Computed values

Crystal; Symmetry; Case; Theory; Remark; Result
BiLaBaCl8; No. 5; +2% uniaxial strain parallel to [010]; PET-OMat-S+D3(BJ) (machine-learned potential); -; "strain energy 2.015 meV/atom; uniaxial stress (+ tensile, − compressive) 1.217 GPa"
Ti2SrCaO6; No. 38; -3% (001) biaxial strain, out-of-plane dimension fixed; DFT-r2SCAN; doubtful; strain energy 31.24 meV/atom
Nb2O2F3; No. 15; biaxially strained by +1% in the (001) plane; DFT-PBEsol; -; "strain energy 1.304 meV/atom; direction-averaged in-plane stress σ_ip (positive for tension) 1.783 GPa"
wurtzite CdS; -; biaxially strained by -0.8% in the (0001) plane; SevenNet-0 (machine-learned potential); -; "strain energy 0.862 meV/atom; direction-averaged in-plane stress σ_ip (positive for tension) -0.666 GPa"
zinc-blende AlP; No. 216; biaxially strained by +3% in the (111) plane; vdW-DF2; -; "strain energy 20.11 meV/atom; direction-averaged in-plane stress σ_ip (positive for tension) 4.644 GPa"
Ga3N2Sb; No. 156; biaxially strained by +2.25% in the (0001) plane; r2SCAN+rVV10; -; "strain energy 13.02 meV/atom; direction-averaged in-plane stress σ_ip (positive for tension) 5.548 GPa"
NiFe2Mn; No. 123; -1% uniaxial strain parallel to [001]; MEAM (force field); -; "strain energy 0.290 meV/atom; uniaxial stress (+ tensile, − compressive) -0.772 GPa"
SnSi5; No. 156; biaxially strained by -1.2% in the (0001) plane; TPSS; -; "strain energy 3.646 meV/atom; direction-averaged in-plane stress σ_ip (positive for tension) -2.078 GPa"
NiBaS2; No. 129; -1% uniaxial strain parallel to [110]; vdW-DF2; -; "strain energy 1.099 meV/atom; uniaxial stress (+ tensile, − compressive) -1.251 GPa"
Sn5SSeTe3; No. 107; biaxially strained by +2% in the (110) plane; CHGNet 0.3.0 (machine-learned potential); -; "strain energy 1.458 meV/atom; direction-averaged in-plane stress σ_ip (positive for tension) 0.360 GPa"
Mg3B5C; No. 38; biaxially strained by -1.2% in the (010) plane; PET-OMAD-S (machine-learned potential); -; "strain energy 3.409 meV/atom; direction-averaged in-plane stress σ_ip (positive for tension) -5.269 GPa"
SrBaP4O12; No. 10; applied [100]–[010] shear of +2.25%; PET-OMat-S (machine-learned potential); -; "strain energy 2.101 meV/atom; shearing stress (τ) 2.594 GPa"
Mo3W4; No. 69; +1% (001) biaxial strain, out-of-plane dimension fixed; EAM (force field); -; "strain energy 6.566 meV/atom; direction-averaged in-plane stress σ_ip (positive for tension) 6.469 GPa"
AlLuO3; No. 160; biaxially strained by -1% in the (0001) plane; DFT-PBE; -; "strain energy 1.869 meV/atom; direction-averaged in-plane stress σ_ip (positive for tension) -2.439 GPa"
Cu8PdMg3; No. 115; applied [100]–[001] shear of +4.5%; MACE-MPA-0 (machine-learned potential); -; "strain energy 4.555 meV/atom; shearing stress (τ) 2.291 GPa"
Au3Cu3Sn2; P-6m2; -1% biaxial strain in the (0001) plane; DFT-r2SCAN; doubtful; strain energy 0.892 meV/atom
ZrHfBa2O6; No. 225; -1.5% uniaxial strain parallel to [110]; DFT-PBE; -; "strain energy 2.631 meV/atom; uniaxial stress (+ tensile, − compressive) -3.587 GPa"
ZrHfO4; No. 115; biaxially strained by +1.6% in the (001) plane; PET-MAD-S 1.6 (machine-learned potential); -; "strain energy 10.25 meV/atom; direction-averaged in-plane stress σ_ip (positive for tension) 8.948 GPa"
Sb2S3; -; nanosheet, +1.2% uniaxial strain along the shortest lattice vector; DFT-PBEsol; -; "strain energy 0.817 meV/atom; in-plane uniaxial stress (+ tensile, − compressive) 0.861 N/m"
H4NF; P63mc; +1% biaxial strain in the (0001) plane; PET-OMat-S (machine-learned potential); -; "strain energy 0.240 meV/atom; direction-averaged in-plane stress σ_ip (positive for tension) 0.386 GPa"
Sn2CuAg5; No. 25; biaxially strained by -3% in the (001) plane; MACE-MPA-0 (machine-learned potential); -; "strain energy 8.932 meV/atom; direction-averaged in-plane stress σ_ip (positive for tension) -2.641 GPa"
1T-SnSe2; P-3m1; -1.5% uniaxial strain along [1-100]; DFT (LDA); -; "strain energy 1.680 meV/atom; uniaxial stress (+ tensile, − compressive) -1.420 GPa"
Sn7Si; No. 156; biaxially strained by +0.75% in the (0001) plane; DFT-r2SCAN; -; "strain energy 1.253 meV/atom; direction-averaged in-plane stress σ_ip (positive for tension) 0.778 GPa"
rhombohedral LaAlO3; R-3c; -0.8% biaxial strain in the (0001) plane; PET-OMat-S (machine-learned potential); -; "strain energy 1.857 meV/atom; direction-averaged in-plane stress σ_ip (positive for tension) -3.383 GPa"